Computed values

Calculations on CsEr2Ag3Te5 (Cmcm) with r2SCAN+rVV10 yield a Cs-projected mean phonon frequency of 60 cm^-1, an Ag-projected mean phonon frequency of 77 cm^-1, an Er-projected mean phonon frequency of 85 cm^-1 and a Te-projected mean phonon frequency of 104 cm^-1. With DFT-r2SCAN, we obtain for Sr<sub>2</sub>Pt<sub>3</sub>O<sub>9</sub> (I23) a mean phonon frequency of 358 cm^-1, a Debye temp. (from avg. phonon frequency) of 686 K, a largest phonon band gap of 37 cm^-1, a zero-point energy of 66.5 meV atom⁻¹ and a gravimetric heat capacity at constant volume (298 K) of 0.293 J/g·K. With r2SCAN+rVV10, we obtain for Ag2CdGeTe2Se2 (Fmm2) a mean phonon frequency of 117 cm^-1, a Debye temp. (from avg. phonon frequency) of 224 K, a largest phonon band gap of 43 cm^-1, a zero-point energy of 21.7 meV atom⁻¹ and a gravimetric heat capacity at constant volume (298 K) of 0.237 J/g·K. Calculations on Cr<sub>2</sub>O<sub>5</sub> (Pmmn) with r2SCAN+U+rVV10 yield a Cr-projected mean phonon frequency of 391 cm^-1 and an O-projected mean phonon frequency of 461 cm^-1. With r2SCAN+rVV10, we obtain for 2H-PbI<sub>2</sub> (P-3m1) a Pb-projected mean phonon frequency of 58 cm^-1 and an I-projected mean phonon frequency of 69 cm^-1. Calculations on NaTbSe2 (R-3m) with r2SCAN+rVV10 yield a Na-projected mean phonon frequency of 148 cm^-1, a Tb-projected mean phonon frequency of 105 cm^-1 and a Se-projected mean phonon frequency of 137 cm^-1. With DFT-r2SCAN, we obtain for Cu2SiSe3 (Cmc21) a Cu-projected mean phonon frequency of 119 cm^-1, a Si-projected mean phonon frequency of 336 cm^-1 and a Se-projected mean phonon frequency of 161 cm^-1. With DFT-r2SCAN, we obtain for stannite CuZn2GaSe4 (I-42m) a Cu-projected mean phonon frequency of 119 cm^-1, a Zn-projected mean phonon frequency of 146 cm^-1, a Ga-projected mean phonon frequency of 176 cm^-1 and a Se-projected mean phonon frequency of 163 cm^-1.